{"formula": "half-Heusler MgPdSb", "xc": "r2SCAN+rVV10", "ρ [g/cm³]": 6.80, "energy above the convex hull of competing phases [meV/atom]": -48, "E_coh [eV atom⁻¹]": 3.67, "total DOS at the Fermi energy [per eV per atom]": 0.40}